First-principles data

We ran HSE06-D3//r2SCAN+rVV10 on HNMe2 adsorbed on hydroxylated monoclinic HfO2(-111), with 2.3 terminal OH and 2.3 bridging OH per nm² (non-dissociative adsorption, θ = 0.76 nm⁻²) (remark: not checked against measurements) and found that its electronic adsorption energy ΔE_ads, exothermic negative is -1.54 eV.
When CF2 on clean MgO(100) (non-dissociative adsorption, θ = 0.71 nm⁻²) is calculated with rev-vdW-DF2//r2SCAN+rVV10 (remark: not checked against measurements; at best metastable, as a reacted form is lower in r2SCAN+rVV10), the electronic adsorption energy ΔE_ads, exothermic negative is -1.47 eV.
When SiH4 adsorbed at the a-Al2O3 surface with an F density of 7.2 per nm² (non-dissociative adsorption, θ = 0.90 nm⁻²) is calculated with RPA@PBEsol//r2SCAN+rVV10 (remark: not checked against measurements; one small patch, and a learned potential made the glass; the surface is metastable, as it has a lower form), the electronic adsorption energy ΔE_ads, exothermic negative is -0.31 eV.
When atomic S adsorbed on Ir(111), with a quarter layer of O in fcc hollows (2×2) (surface coverage 0.98 /nm²) is calculated with rev-vdW-DF2 (remark: not checked against measurements), the electronic adsorption energy ΔE_ads, exothermic negative is -4.88 eV.
When Si2Cl6 adsorbed on single-layer MoS2 without a substrate (non-dissociative adsorption, θ = 0.72 nm⁻²) is calculated with RPBE-D3//r2SCAN+rVV10 (remark: not checked against measurements), the electronic adsorption energy ΔE_ads, exothermic negative is -0.53 eV.
When HfCl4 on SH/H-terminated Ge(100)-(2×1), one of each per dimer, with the SH groups all on one side of the dimer row (non-dissociative adsorption, θ = 0.78 nm⁻²) is calculated with r2SCAN+rVV10 (remark: not checked against measurements), the electronic adsorption energy ΔE_ads, exothermic negative is -0.92 eV.
We ran r2SCAN+rVV10 on Pt(MeCp)Me3 adsorbed on a free sheet of graphene (non-dissociative adsorption, θ = 0.77 nm⁻²) (remark: not checked against measurements) and found that its electronic adsorption energy ΔE_ads, exothermic negative is -0.54 eV.
When Co(CO)3(NO) adsorbate on a hydroxylated TiO2(001) anatase surface with a terminal OH coverage of 4.7 per nm² (non-dissociative adsorption, θ = 0.78 nm⁻²) is calculated with RPBE-D3//r2SCAN+rVV10 (remark: not checked against measurements; the real surface's reconstruction is left out), the electronic adsorption energy ΔE_ads, exothermic negative is -0.55 eV.
When Me2NNH2 adsorbed on α-cristobalite SiO2(101) with 4.9 single silanols per nm² (non-dissociative adsorption, θ = 0.61 nm⁻²) is calculated with r2SCAN+rVV10 (remark: this method missed its lab check), the electronic adsorption energy ΔE_ads, exothermic negative is -1.02 eV.
When HfCl4 adsorbed on GaN(0001), with three Cl for every four top Ga atoms (coverage 0.95 per nm², intact) is calculated with r2SCAN+rVV10 (remark: not checked against measurements; the slab has an unscreened polarization field; a bond of the surface opens), the electronic adsorption energy ΔE_ads, exothermic negative is -0.47 eV.
When SiH4 adsorbed on single-layer MoSe2 without a substrate (non-dissociative adsorption, θ = 0.66 nm⁻²) is calculated with rev-vdW-DF2//r2SCAN+rVV10 (remark: not checked against measurements), the electronic adsorption energy ΔE_ads, exothermic negative is -0.18 eV.
We ran ωB97M-V//r2SCAN+rVV10 on C2H4 on the AlN(0001) surface with 3/4 ML NH2 and 1/4 ML NH3 on the top Al atoms (non-dissociative adsorption, θ = 1.00 nm⁻²) (remark: not checked against measurements; the slab has an unscreened polarization field) and found that its electronic adsorption energy ΔE_ads, exothermic negative is -0.23 eV.
When H2O adsorbed on 4H-SiC(0001), with one OH on each top Si atom (coverage 1.02 per nm², intact) is calculated with RPBE-D3//r2SCAN+rVV10 (remark: not checked against measurements; an idealized termination), the electronic adsorption energy ΔE_ads, exothermic negative is -0.33 eV.
We ran r2SCAN+rVV10 on C2H4 on the fluorinated β-Ga2O3(010) surface carrying 2.9 terminal and 8.7 bridging F atoms per nm² (non-dissociative adsorption, θ = 0.73 nm⁻²) (remark: not checked against measurements; the surface is metastable, as it has a lower form; a bond of the surface opens) and found that its electronic adsorption energy ΔE_ads, exothermic negative is -0.84 eV.
We ran rev-vdW-DF2 on the Al(CH3)2F/Rh(111) adsorption system (remark: this method missed its lab check; some starts fell apart, so it may be short-lived) and found that its adsorbate binding energy (negative = attractive) is -1.95 eV and its formation energy referenced to solid Al and gas-phase CH4, HF and H2 is -2.04 eV.
We ran rev-vdW-DF2 on MoO2Cl2 on Si-terminated tetragonal MoSi2(112) with 4.8 preadsorbed Cl atoms per nm² (slab area 1.24 × 10⁻¹⁴ cm² per cell) (remark: this method missed its lab check on clean surfaces; the surface itself rearranges; the layer rearranges into a higher form than its reference, and a lower one may exist) and found that its adsorbate binding energy (negative = attractive) is -1.38 eV.
We ran r2SCAN+rVV10 on bis(1-dimethylamino-2-propoxo)copper adsorbed on bare Cu(111) (non-dissociative adsorption, θ = 0.67 nm⁻²) (remark: this method missed its lab check; partly dissociated, with a bond stretched by over 18%) and found that its electronic adsorption energy ΔE_ads, exothermic negative is -2.81 eV.
We ran RPBE-D3//r2SCAN+rVV10 on H2S adsorbed on GaAs(100)-(2×2), ending in As-S pairs (coverage 0.78 per nm², intact) (remark: not checked against measurements) and found that its electronic adsorption energy ΔE_ads, exothermic negative is -0.37 eV.
We ran vdW-DF2 on SiMe2(NMe2)2 adsorbed on bare TiN(100) (coverage 0.86 per nm², intact) (remark: the same calculation in r2SCAN+rVV10 missed its lab check) and found that its electronic adsorption energy ΔE_ads, exothermic negative is -0.92 eV.
We ran r2SCAN+rVV10 on RuCpEt(CO)2 adsorbed on bare Cu2O(111) (coverage 0.81 per nm², intact) (remark: not checked against measurements; the surface is metastable, as it has a lower form) and found that its electronic adsorption energy ΔE_ads, exothermic negative is -1.45 eV.
When Hf(NMe2)4 adsorbed on bare β-Si3N4(0001) (coverage 0.67 per nm², intact) is calculated with CCSD(T)-corrected RPA+rSE//r2SCAN+rVV10 (remark: not checked against measurements; partly dissociated, with a bond stretched by over 18%; the surface is metastable, as it has a lower form), the electronic adsorption energy ΔE_ads, exothermic negative is -8.90 eV.
When CH4 at the mono-H-terminated Si(110) surface, one H per topmost Si (non-dissociative adsorption, θ = 0.80 nm⁻²) is calculated with HSE06-D3//r2SCAN+rVV10 (remark: not checked against measurements), the electronic adsorption energy ΔE_ads, exothermic negative is -0.12 eV.
When O-precovered Ru(0001) (11.8 O per nm²) with adsorbed NHNH (slab area 1.02 × 10⁻¹⁴ cm² per cell) is calculated with r2SCAN+rVV10//rev-vdW-DF2 (remark: the same calculation in rev-vdW-DF2 missed its lab check on clean surfaces), the adsorbate binding energy (negative = attractive) is -1.70 eV and the shift in adsorption energy vs. the clean surface (positive if weaker) is 1.17 eV.
We ran rev-vdW-DF2//r2SCAN+rVV10 on iPrOH adsorbed on bare α-MoO3(010) (non-dissociative adsorption, θ = 0.77 nm⁻²) and found that its electronic adsorption energy ΔE_ads, exothermic negative is -0.36 eV.
When EtOH adsorbed on bare monoclinic ZrO2(-111) (non-dissociative adsorption, θ = 0.75 nm⁻²) is calculated with r2SCAN+rVV10, the electronic adsorption energy ΔE_ads, exothermic negative is -1.50 eV.
We ran optB88-vdW//rev-vdW-DF2 on the CH3CH2OH/Ni(111) adsorption system (remark: the same calculation in rev-vdW-DF2 missed its lab check) and found that its adsorbate binding energy (negative = attractive) is -0.73 eV and its formation energy relative to CH4(g), H2O(g) and H2(g) is 0.92 eV.
We ran r2SCAN+rVV10//rev-vdW-DF2 on the C2H6 adsorbate on the Hf/N-terminated HfN(100) facet (remark: the same calculation in rev-vdW-DF2 missed its lab check; the program warned about an electronic state) and found that its adsorbate binding energy (negative = attractive) is -0.40 eV and its formation energy referenced to gas-phase CH4 and H2 is 0.40 eV.
When Al(CH3)3 on a clean In0.5Ga0.5As(110) slab (non-dissociative adsorption, θ = 0.69 nm⁻²) is calculated with ωB97M-V//r2SCAN+rVV10 (remark: the same calculation in r2SCAN+rVV10 missed its lab check; the alloy is an ordered stand-in; counts from the monomer, though the vapour can be largely dimers), the electronic adsorption energy ΔE_ads, exothermic negative is -1.27 eV.
When EtCOOH adsorbed on bare C54-TiSi2(001) (non-dissociative adsorption, θ = 0.64 nm⁻²) is calculated with rev-vdW-DF2 (remark: not checked against measurements; may include a relaxation of the slab itself; the thin slab distorts; the surface is metastable, as it has a lower form; a bond of the surface opens), the electronic adsorption energy ΔE_ads, exothermic negative is -2.05 eV.
We ran ωB97M-V//r2SCAN+rVV10 on benzaldehyde adsorbed on bare monoclinic WO3(001) (non-dissociative adsorption, θ = 0.92 nm⁻²) and found that its electronic adsorption energy ΔE_ads, exothermic negative is -1.38 eV.
When WOF3 on tetragonal WSi2(112) with Si termination is calculated with RPBE//rev-vdW-DF2 (remark: the same calculation in rev-vdW-DF2 missed its lab check; some starts fell apart, so it may be short-lived), the adsorbate binding energy (negative = attractive) is -2.21 eV and the formation energy referenced to solid W and gas-phase HF, H2O and H2 is -2.38 eV.
We ran HSE06-D3//r2SCAN+rVV10 on Hf(NMe2)4 adsorbed on hydroxylated wurtzite ZnO(0001), with 5.6 bridging OH per nm² (non-dissociative adsorption, θ = 0.92 nm⁻²) (remark: not checked against measurements; the slab has an unscreened polarization field; a bond of the surface opens) and found that its electronic adsorption energy ΔE_ads, exothermic negative is -3.30 eV.